Computed values

| Crystal | Space group | Method | Remark | Result |
|---|---|---|---|---|
| Sr3Ga2O6 | I4/mmm | DD-RSH-CAM | - | computed band gap by DD-RSH-CAM 4.34 eV |
| (001)-oriented Zr3SiO8 surface | I-42m | band alignment (HSE06, as a correction to r²SCAN) | about 0.4 eV less on a face of like energy | barrier for holes from InP by HSE06 3.12 eV |